DFT results

Crystal; Space group; Case; Functional; Remark; Ionization potential [eV]; observed
Sn₂Pt₂SSe₇; Cm; atomically thin sheet, 1-layer; HSE03; doubtful; 6.03; -
BiSeBr (bismuth selenobromide); P3m1; atomically thin sheet, 1-layer; sX-LDA; doubtful; 6.78; -
CaSe₂O₅ (calcium diselenite); C2/c; (001) facet, 13.4 Å thick; BEEF-vdW; -; 6.78; -
Sr2Ag2ZrS5; C2/m; (010) surface, 5.8 Å film; HSE06; -; 5.18; -
LiCrBr₄; P2/m; atomically thin sheet, number of layers: 2; HISS; -; 7.85; -
RhSbSe4; C2/m; sheet, 3 layers; HSE06+D3; -; 6.00; -
CaSb₂F₁₂; -; neutral F vacancy (VF) (site 5 of 6) in a sheet, simulation box of 30 atoms; SOGGA; doubtful; 7.63; -
B₄CO₄; -; (110) surface slab, with a thickness of about 12 Å, orientation given in the ordered crystal's own axes; GGA-PBEsol; -; 6.93; -
CdS (cadmium(II) sulfide); Pmmn; (010) facet, 19.1 Å thick; LDA; -; 6.07; CdS (P63mc): ionisation energy 7.21 eV
ScGa₂AlO₆(001); C2/c; 5.2 Å thick; r2SCAN+rVV10; -; 7.31; -
SiSbSe3; R-3; sheet, 2 layers; rVV10; -; 5.43; -
RbGdTe₄(100); P4/nbm; 10.1 Å thick; r²SCAN; -; 4.72; -